bare bixbyite In2O3(111), surface In atom (bonded to 5 O, and to S of the adsorbate; 0.8 Å below the adsorbate-free surface's top heavy atom; one of 2 alike) beside reacted EtSH (split into C2H5S (on In) and H (on O)), coverage 0.56 per nm² by HSE06 ΔSCF on r2SCAN+rVV10 geometries (remark: its lab check passed, but had no case like this; its calibration, in a metal, may not carry over; other products may be lower) -> In 3d5/2 core ionization energy (relative to the vacuum level of the surface with no adsorbate, calibrated using one experimental peak) 449.41 eV
clean InP(110), surface In atom (bonded to 3 P, and to O of the adsorbate; 2.3 Å below the adsorbate-free surface's top heavy atom; one of 2 alike) beside reacted O3 (split into 3 × O (on In and P)), coverage 0.68 per nm² by PBEsol ΔSCF on r2SCAN+rVV10 geometries (remark: its lab check passed, but had no case like this; its calibration, in a metal, may not carry over; other products may be lower) -> In 3d5/2 core ionization energy (relative to the vacuum level of the surface with no adsorbate, calibrated using one experimental peak) 449.16 eV